DFT results

Compound, System, Functional, Zero-point energy [eV]
gaseous RuCl(OH)⁺, "quartet, cation of: chloro(hydroxo)ruthenium", ωB97X-D3(BJ), 0.377
gaseous ZrHCl2⁺, "singlet, cation of: dichlorohydridozirconium", ωB97X-D3(BJ), 0.236
gaseous NiPr, name: isopropylnitrene, ωB97X-D3(BJ), 2.593
gaseous LaEtCl2⁻, "doublet, anion of: dichloro(ethyl)lanthanum", ωB97X-D3(BJ), 1.737